DFT results

DFT-HSE06 predicts that Zn2Cd4SeTe5 [P3m1] has an average volume per atom of 32.1 Å3/atom.

DFT-PBEsol predicts that In5GaP6 [P31m] has a polycrystalline shear wave velocity of 2.700 km s⁻¹ and a ΘD (elastic) of 309.0 K.

DFT-PBEsol predicts that RbLiSnCl6 [P312] (remark: doubtful) has a harmonic average of the effective mass of holes over crystal directions of 5.496 mₑ.

AK13 predicts that tetragonal Ga3CuP2S2 [#115] has a CBM effective mass of 0.37 mₑ.

DFT-r2SCAN gives monoclinic AlGaN2 [#12] a mean bond length between the Ga site and its 5 nearest neighbours of 2.069 angstrom.

DFT-PBEsol gives tetragonal GaAlMn2LaSi [#99] an elastic modulus C13 of 57.33 GPa, an elastic modulus C33 of 156.4 GPa, an elastic modulus C44 of 36.02 GPa, a max. atomic spin moment ms of 0.805 Bohr magnetons, an isotropic Poisson ratio (VRH) of 0.282 and a polycrystalline longitudinal sound velocity of 5.302 km s⁻¹.

DFT-PBEsol predicts that rhombohedral SnIn2Sb [#160] (remark: without LO-TO splitting) has a highest Γ-point phonon frequency of 119 cm-1.

DFT-PBEsol predicts that tetragonal AlMgBa [#139] (+1% [110] uniaxial strain) has a lowest q = 0 optical phonon frequency ν_opt (minus sign if imaginary) of 67.24 cm-1.

DFT-HSE06 predicts that rhombohedral Zn4Mg3O7 [#160] has a calculated band-gap energy of 2.99 eV.

DFT-r2SCAN gives monoclinic HfSnGe2O7 [#5] a ΔHf of -2.21 eV per atom.

DFT-r2SCAN predicts that tetragonal GaInCu2Se4 [#82] (+1% [110] uniaxial strain) has a lowest q = 0 optical phonon frequency ν_opt (minus sign if imaginary) of 60.19 cm-1.

r²SCAN+rVV10 predicts that monoclinic Sn2VSe4Te2 [#12] (remark: not the ground state) has a mean bond length between the Sn site and its 6 nearest neighbours of 2.802 angstrom.

PET-OMAD-S (machine-learned potential) predicts that monoclinic Ba2N2Cl [#15] has a ΔHf of -1.31 eV per atom.

SCAN gives cubic HgTa3 [#223] a N(E) within ~0.2 eV of EF of 1.494 states/eV per atom.

DFT-PBEsol predicts that tetragonal ZnNiFe2N [#123] has a magnetization M of 0.74 μ_B/atom.

DFT-r2SCAN predicts that cubic PdBe5 [#216] has a N(E) within ~0.2 eV of EF of 0.141 states/eV per atom, a direction-averaged ωp of 3.247 eV and a ρ0λ averaged over transport directions of 24.61 10⁻¹⁶ Ω m².